Simulation summary

crystal; space group; system; theory; remark; result
Σ33 (714)[11-2] symmetric tilt grain boundary in diamond-cubic Si; -; -; HSE; "from thin grains and few k-points, so it can be tenths of an eV off; may depend on the cell's size"; "calculated Eg 1.42 eV; highest occupied level vs. bulk VBM -0.04 eV; lowest unoccupied state relative to the bulk CB minimum 0.25 eV"
C; No. 227; pulled along [100] under a steady isostatic pressure of 8 GPa, otherwise free to deform, stress and strain zeroed after pressurization; r²SCAN; on a coarse k-mesh that may miss the band edges; band gap at the r2SCAN maximum stress 0.00 eV
AlN; No. 186; cleavage along a (101̄0) plane doped with B at Al sites, hexagonal wurtzite, boron sheet concentration 1.62 atoms per nm² or 1 for every 4 primitive 2D cells, uncharged cell, split between atomic planes spaced 1.79 Å, each surface exposing both Al and N; r²SCAN; on a k-mesh that may miss the band edges; calculated Eg in the large-separation limit of rigid cleavage 1.54 eV
Ge; No. 227; relaxed (111)[112̄] shear, constant hydrostatic P = 8 GPa, stress and strain measured from the pressurized state; r²SCAN; on a coarse k-mesh that may miss the band edges; band gap at the r2SCAN maximum stress 0.00 eV